DFT results

At the DFT-r2SCAN level, MgPd6In (I4mm) shows a rigidity modulus of 45.5 GPa, an E of 124 GPa, a negative ratio of transverse to axial strain of 0.36, a density of 10.4 g/cm³, an inverse volume compressibility of 152 GPa and an A^U of 1.8. According to r2SCAN+rVV10, RbAgCdCl4 (P21/m) has a convex hull distance ΔE_hull of 84 meV/atom, a cohesion energy of 2.93 eV atom⁻¹ and a density of 3.86 g/cm³. At the DFT-r2SCAN level, ZnGa8Al2 (C2/m) (remark: metallic, and in good metals electrons carry most of the heat) shows a B/G of 7.55, a longitudinal sound velocity of 3.53 km s⁻¹, a shear sound velocity of 1.19 km s⁻¹, a mean sound speed of 1.35 km s⁻¹, a Debye temperature (Θ_D) of 154 K and a lower limit of lattice thermal conductivity of 0.48 W m-1 K-1. At the DFT-r2SCAN level, IrPtGe6S2 (P-1) shows a colour parameter L* of 75, a CIELAB a* (+ red, − green) of -1, a colour coordinate b* of 0.00 and a CIELAB chroma of 1. At the DFT-r2SCAN level, ScNi7 (Fm-3m) shows a μ_0M of 0.43 T and a DOS spin polarization at E_F of -57 %. According to DFT-HSE06, CoO2 (Pbcn) has a computed minimum direct band gap of 0.49 eV. At the r2SCAN+U level, BaNbV2O8 (P-3m1) shows a mean Ba Bader volume of 25.0 Å3, a mean Nb Bader volume of 9.4 Å3, a mean V Bader volume of 7.9 Å3 and a mean O Bader volume of 17.2 Å3. At the DFT-r2SCAN level, Mg2Ni4Ga3 (Cmce) shows a nickel 3d density of states at the Fermi energy per eV per nickel atom of 0.50, a gallium 4s density of states at the Fermi energy per eV per gallium atom of 0.061 and a gallium 4p density of states at the Fermi energy per eV per gallium atom of 0.39.